[r2SCAN] La8GeSe4S3 in R-3m, point defect Br_Se (site 2 of 2), x_Br = 25%: lattice constant a = 8.519 Å, lattice constant c = 21.32 Å, mean distance from the doped site to its 6 nearest neighbours = 3.214 Å, change in volume per atom = 0.596 %
[r2SCAN] ZrNbGa in P4/nmm, (100) face, slab thickness = 3.8 Å: density of states within about 0.2 eV of the Fermi level = 1.196 states/eV per atom
[BEEF-vdW] Ca2Au3InGa4 in P-4m2, neutral point defect Ca_i, calculated in a cell of 30 atoms: density of states within about 0.4 eV of the Fermi level = 0.394 states/eV per atom
[PBEsol] SrTaF7 in P21/m, Se substituting for F (site 3 of 5), 1 in 28: net spin moment of the cell = 1 μB, largest spin moment on one atom = 0.632 μB
[r2SCAN] alpha-GaBr2 in Pnna, (001) surface, 15.0 Å film: electron affinity = 3.42 eV
[WC] Pd3In in Pm-3m, Re substituting for Pd, 1 in 24 (remark: doubtful: it includes the strain energy of another functional's geometry): substitution energy = 2.08 eV
[r2SCAN] YNbN2O in Pmc21, (010) face, slab thickness = 12.3 Å: ionization potential = 5.32 eV
[r2SCAN] MgY3Sc3Se8 in R-3m, neutral point defect V_Y, calculated in a cell of 30 atoms: density of states within about 0.4 eV of the Fermi level = 0.280 states/eV per atom
[HSE06] ordered In0.8Al0.2P in I-4m2: volume = 24.5 Å³ per atom
[r2SCAN] La2CoZnBi in P4/mmm, point defect Au_Zn, 1 out of 6 (remark: doubtful: it includes the strain energy of another functional's geometry): substitution energy = 0.10 eV
[MACE-MPA-0 (machine-learned potential)] stannite-type Cu2HgGeS4, point defect O_S, 1 out of 16: substitution energy = -0.78 eV
[HSE06] TaFe in Pm-3m, (110) surface, 8.6 Å film: calculated band gap = 0.00 eV
[BLYP] TiNb2Sn in P42/mmc, neutral point defect V_Sn, calculated in a cell of 32 atoms (remark: doubtful: the average over energy may be far from the value at the Fermi level itself, and can even change the other way): density of states within about 0.4 eV of the Fermi level = 1.316 states/eV per atom
[EV93] Sr2ZnPAs, (100) film, about 14 Å thick (on the ordered crystal's own axes), with Sb for the outermost P: density of states within about 0.2 eV of the Fermi level = 0.261 states/eV per atom
[HSEsol] InSnAu4Sb2Bi4 in Pm: calculated band gap = 0.00 eV
[r2SCAN] CoAuAgSn2 in P3m1, (11-20) face, slab thickness = 8.7 Å (remark: doubtful: the cells may differ in a second way, such as a distortion that only some of them made, so their differences needn't come from the stated change): surface energy = 0.48 J/m²
[PBEsol+DMFT] γ-Si3N4 in Fd-3m, point defect Nb_Si (6-fold site), x_Nb = 4.17%: largest lasting moment of a d shell in the paramagnet = 0.887 μB, largest instantaneous moment of a d shell = 1.567 μB
[HSE06] AcZn2PN4 in I-42m, point defect As_N, 1 out of 16 (remark: doubtful: it includes the strain energy of another functional's geometry): substitution energy = 2.42 eV
[HSE06] Zr4GaC2P in P-6m2, Hf substituting for Zr (site 2 of 2), 25% Hf: density of states within about 0.4 eV of the Fermi level = 0.289 states/eV per atom
[AM05] SrB2S4 in P2/m, Se substituting for S (site 1 of 2), 1 in 16: calculated widest gap near the Fermi level = 2.387 eV, calculated gap between filled and empty levels = 2.387 eV
[r2SCAN] BaCuPS4 in I-4, (100) face, slab thickness = 13.5 Å: surface energy = 0.15 J/m²
[HSE06] HfTiN2O in I4mm, Zr substituting for Ti, 1 in 5: calculated widest gap near the Fermi level = 2.273 eV, calculated gap between filled and empty levels = 2.273 eV
[PET-OMat-S (machine-learned potential)] ZnTiNb2O8 in P2, point defect In_Zn, 1 out of 4: substitution energy = -0.37 eV
[HSEsol] Y3FeAl3Sn2 in P-62m, (10-10) face, slab thickness = 12.4 Å: density of states within about 0.2 eV of the Fermi level = 0.258 states/eV per atom
[PBEsol] BaNb2O6 in Pbam: bulk modulus = 126 GPa
[r2SCAN] SrCuGaN in P4/nmm, (100) face, slab thickness = 7.5 Å: work function = 2.72 eV
[PET-OMAD-S (machine-learned potential)] SrY4Se5 in R-3m: bulk modulus = 73 GPa
[r²SCAN+rVV10] MgFe4Sn6 in I-42m, (001) face, slab thickness = 9.5 Å: density of states within about 0.2 eV of the Fermi level = 0.513 states/eV per atom, largest spin moment on one atom = 2.749 μB
[vdW-DF-cx] ScRuGa5 in P4/mmm, neutral point defect O_i, 28-atom cell, chemical potentials of the pure elements (remark: doubtful: it includes the strain energy of another functional's geometry): formation energy = -2.48 eV
[HSE06] Hf2N2Se in P63/mmc: volume = 14.9 Å³ per atom
[LDA] MgY2AlN in P4/mmm, neutral Mg-on-Y antisite, 40-atom cell: density of states within about 0.4 eV of the Fermi level = 0.298 states/eV per atom
[PBEsol+DMFT] MnPtSeS3 in Pm (remark: not the ground state): largest lasting moment of a d shell in the paramagnet = 3.280 μB, largest instantaneous moment of a d shell = 3.500 μB